Computed values

PET-OMat-S+D3(BJ) (machine-learned potential) predicts that Cd4Mn2Se3Te3 (Pm) (-3.6% biaxial strain in the (001) plane) has a strain energy of 17.21 meV atom⁻¹ and an average in-plane stress (tensile positive) of -2.533 GPa.
MACE-MPA-0 (machine-learned potential) gives CdIn4O8Zn (F-43m) (+1.5% uniaxial strain along [001], other dimensions held) a strain energy of 1.741 meV atom⁻¹ and a uniaxial normal stress (compression negative) of 2.631 GPa.
PET-MAD-S 1.6 (machine-learned potential) gives magnesium peroxide (Pa-3) (+0.5% biaxial strain in the (110) plane) a strain energy of 0.401 meV atom⁻¹ and an average in-plane stress (tensile positive) of 1.361 GPa.
PBEsol predicts that aluminum antimonide (F-43m) (+1.6% biaxial strain in the (001) plane) has a strain energy of 3.635 meV atom⁻¹ and an average in-plane stress (tensile positive) of 1.226 GPa.
Tersoff (force field) gives α-quartz SiO2 (P3221) (+1.5% biaxial strain in the (11-20) plane, other dimensions held) a strain energy of 3.130 meV atom⁻¹ and an average in-plane stress (tensile positive) of 2.424 GPa.
PBEsol predicts that cubic cadmium telluride (+0.75% biaxial strain in the (001) plane) has a strain energy of 0.484 meV atom⁻¹ and an average in-plane stress (tensile positive) of 0.299 GPa.
PBE gives lanthanum pentaphosphide (P21/m) (+1.5% biaxial strain in the (001) plane) (remark: doubtful: this method may have relaxed the cell to another structure than the given one) a strain energy of 2.187 meV atom⁻¹ and an average in-plane stress (tensile positive) of 1.020 GPa.
PET-OMAD-S (machine-learned potential) gives AlIn3N4 (C2/m) (-1% uniaxial strain along [001]) a strain energy of 0.705 meV atom⁻¹ and a uniaxial normal stress (compression negative) of -2.008 GPa.
PET-OMAD-S (machine-learned potential) predicts that cubic BaSnO3 (Pm-3m) (-2% biaxial strain in the (111) plane) has a strain energy of 11.03 meV atom⁻¹ and an average in-plane stress (tensile positive) of -6.445 GPa.
PET-MAD-S 1.6 (machine-learned potential) predicts that monoclinic tungsten diphosphide (-1.5% uniaxial strain along [010]) has a strain energy of 2.581 meV atom⁻¹ and a uniaxial normal stress (compression negative) of -3.805 GPa.
Buckingham (force field) predicts that rutile TiO2 (P42/mnm) (-0.75% biaxial strain in the (001) plane) has a strain energy of 1.646 meV atom⁻¹ and an average in-plane stress (tensile positive) of -3.505 GPa.
PBE+D3(BJ) gives rhombohedral antimony (R-3m) (+2% biaxial strain in the (0001) plane) a strain energy of 7.572 meV atom⁻¹ and an average in-plane stress (tensile positive) of 1.935 GPa.
PET-OMat-S (machine-learned potential) gives N5TiZr4 (R-3m) (-0.5% biaxial strain in the (0001) plane) a strain energy of 0.742 meV atom⁻¹ and an average in-plane stress (tensile positive) of -2.054 GPa.
PBE gives Mg3O4Zn (Pm-3m) (+1.2% shear strain between [001] and [110]) a strain energy of 0.541 meV atom⁻¹ and a shearing stress of 1.500 GPa.
PET-MAD-S 1.6 (machine-learned potential) gives Ag2O2Pd (Immm) (+0.75% shear strain between [010] and [001]) a strain energy of 0.029 meV atom⁻¹ and a shearing stress of 0.078 GPa.
r2SCAN gives orthorhombic silver sulphate (Fddd) (-3% biaxial strain in the (100) plane) a strain energy of 5.842 meV atom⁻¹ and an average in-plane stress (tensile positive) of -2.005 GPa.